First-principles data

NaGa4 (space group #139), wavelength: 221, thickness: 10; r²SCAN; lowest plasma energy ħω_p over all polarisations: 2.91 eV; principal plasma energy ratio ħω_p,mid/ħω_p,max: 1; reflectivity R(λ = 221 nm): 73 %; plasmonic FOM (−Re ε/Im ε) at 221 nm: 1.94; CIELAB lightness: 82; CIELAB red–green component: 1